DFT results

α-cristobalite SiO₂(101) with single silanols (one OH per surface Si) at 4.9 per nm², reaction B-O-H* + HfCl4 → B-O-HfCl3* + HCl (next cycle's ligand exchange; following O-H* + BCl3 → O-BCl2* + HCl and then O-BCl2* + H2O → O-BCl(OH)* + HCl and then O-BCl(OH)* + H2O → O-B(OH)2* + HCl; the grafted B is bonded to one O of the surface), surface cell area 1.63 nm² by r2SCAN+rVV10 -> length of the newly formed Hf-O bond in the product 1.93 Å